First-principles data

* Ti-Ir compound TiIr3 (P6_3/mmc, no. 194): PET-MAD-S 1.6 (machine-learned potential) energy of formation -0.8 eV per atom
* potassium copper selenide KCuSe (P6_3/mmc, no. 194), (11-20) surface plane, 8.2 Å film: PET-OMAD-S (machine-learned potential) surface energy 0.4 J/m²
* K3MoO3F3 (R3, no. 146), Cl_O, 1 in 12: r2SCAN+rVV10 net spin moment of the cell 1 μB
* zirconium vanadium selenide Zr3VSe8 (R-3m, no. 166), sheet, 2 layers: rVV10 density of states within about 0.2 eV of the Fermi level 0.455 states/eV per atom, spin polarisation near the Fermi level 84.35 %, largest spin moment on one atom 1.272 μB
* tungsten titanium molybdenum selenide W2TiMoSe8 (Pmm2, no. 25), W_i^{0}, 24-atom cell, from the pure elements: r2SCAN+rVV10 (remark: doubtful: the cells may differ in a second way, such as a distortion that only some of them made, so their differences needn't come from the stated change) defect formation energy 2.5 eV
* calcium iridium nickel germanide Ca2Ir3NiGe4 (C222, no. 21): GGA-PBEsol density of states within about 0.4 eV of the Fermi level 0.544 states/eV per atom
* radium calcium arsenide RaCa2As2 (P-3m1, no. 164), (11-20) surface plane, 9.7 Å film: HISS electron affinity 2.3 eV
* Pt-Pd-In compound Pt2PdIn4 (R-3m, no. 166), (10-11) surface plane, 10.8 Å film: LDA (remark: doubtful: it includes the strain energy of another functional's geometry) surface energy 1.0 J/m²
* hafnium zirconium selenide HfZrSe4 (Pc, no. 7): r²SCAN density 7.026 g/cm³, mean distance to the nearest neighbour 2.647 Å, lattice constant a 6.470 Å, lattice constant b 6.388 Å, lattice constant c 6.697 Å, β of the conventional cell 90.21 °
* Y3CuZn2 (P4/mmm): GGA-PBEsol bulk modulus 70 GPa
* rubidium tin indium chloride RbSnInCl6 (P312, no. 149): GGA-PBEsol (remark: without LO-TO splitting) top optical phonon 256 cm⁻¹
* titanium boride Ti3B4 (C2/m, no. 12), Ag_Ti (7-fold site), 1 in 15: r2SCAN-L density of states within about 0.4 eV of the Fermi level 0.373 states/eV per atom
* La2Y2Ge2O (I4/mmm, no. 139), N_O, 1 in 5: GGA-PBEsol substitution energy 2.5 eV
* K2NiPbN6O12 (Fm-3, no. 202), Vac_N^{0}, 44-atom cell, from the pure elements: GGA-PBEsol defect formation energy 1.5 eV
* SrIrSi (P213): HSE density of states within about 0.4 eV of the Fermi level 0.498 states/eV per atom
* YTlSeTe (R3m, no. 160), Vac_Y^{0}, 28-atom cell, from the pure elements: HSE (remark: doubtful: it includes the strain energy of another functional's geometry) defect formation energy 7.7 eV
* V-W-Ru compound V3WRu2 (Cmmm, no. 65), (010) surface plane, 6.4 Å film: GGA-PBEsol work function 4.9 eV
* Hg4SSe3 (Amm2, no. 38): r²SCAN volume 29 Å³ per atom
* Ag-Cu compound Ag5Cu4 (Fmm2, no. 42), (010) surface plane, 11.8 Å film: SCAN+rVV10 density of states within about 0.2 eV of the Fermi level 0.313 states/eV per atom
* La-Sc-Zr-Pt compound LaScZrPt2 (F222, no. 22): r²SCAN elastic Debye temperature 200.9 K
* zinc hafnium nitride ZnHfN2 (I-42d, no. 122), (110) surface plane, 9.9 Å film: r²SCAN theoretical band gap 1.6 eV
* U-Pd-Al compound UPd2Al3 (P6/mmm, no. 191): PBEsol+D3(BJ) (remark: not the ground state) density of states within about 0.4 eV of the Fermi level 1.279 states/eV per atom, spin polarisation near the Fermi level 63.08 %, largest spin moment on one atom 1.832 μB [measured: ordered moment 0.85 μB (hexagonal, for U)]
* Ti2Se (C2/m): HSE (remark: doubtful: it includes the strain energy of another functional's geometry) energy of formation -0.9 eV per atom
* Ti2TaSiGe5 (C2, no. 5): GGA-PBEsol density of states within about 0.4 eV of the Fermi level 0.339 states/eV per atom, shear modulus (Hill average) 115.5 GPa, Young's modulus (Hill average) 274.2 GPa, highest zone-centre vibration of the computed cell 341.5 cm⁻¹, energy of mixing from Ti2TaGe6 and Ti2TaSi6 in the C222 structure 6.944 meV/atom, Poisson's ratio (Hill average) 0.187